DFT results

## UFr2O2S2 (C2/m, #12)
r²SCAN+rVV10 results
electron effective mass m*: 9.70 m_0

## CuH4P2O6 (P21/c, #14)
DFT-r2SCAN results
electron effective mass m*: 38.00 m_0

## BaNa2Si4 (Ima2, #46)
DFT-r2SCAN results
electron effective mass m*: 0.88 m_0

## C22H8F8I4 (P-1)
r²SCAN+rVV10 results
electron effective mass m*: 1.30 m_0